Simulation summary

Crystal & Space group & Case & Theory & Remark & Result \\
\hline
NbSi2 & No. 180 & freestanding 0.78 nm (10-11) film, 20 atomic planes, both surfaces truncated at the Si plane 0.67 Å above the next Si plane & PBEsol on rescaled r2SCAN geometries & partly reconstructed from the ideal cut & density of states at the Fermi level 0.287 states/(eV atom) \\
*HCOOH → *COOH + *H on C2H5*-precovered Ru(10-15), 5.9 C2H5* nm⁻² & - & surface cell area 1.35 nm² & harmonic transition-state theory on rev-vdW-DF2 & this method missed its lab check on clean surfaces' barriers; the layer has a lower arrangement that the search missed; the search may have missed a lower arrangement of the layer; any barrier to entering the layer is left out & log10 of the reaction probability per collision from the gas (300 °C, if the layer doesn't block it) -5.9 \\
H2O2* → OOH* + H* on Ir(111) with 2.5 nm⁻² of preadsorbed N,N'-dimethylacetamidinate & - & 1.61 nm² cell, Me-amd: N,N'-dimethylacetamidinate & RPBE//rev-vdW-DF2 & it binds differently on the clean surface; the clean surface's cell may differ in width & energy of the transition state less that on the clean surface, both relative to the gas -0.28 eV \\
am-HfO2 with a surface F concentration of 6.7 at./nm² & - & Cl atom (bonded to Al, and to Hf of the surface; one of 2 alike) of intact adsorbed AlCl3, at a coverage of 0.84/nm² & r2SCAN on r2SCAN+rVV10 geometries & one small patch, and a learned potential made the glass; the surface is metastable, as it has a lower form & Bader charge of Cl (ground state) -0.75 e; Bader charge of Cl (with the core hole, counting its charge) 0.03 e; adsorbate's gain of Bader electrons with the core hole (which overstates the charge transfer) 0.14 \\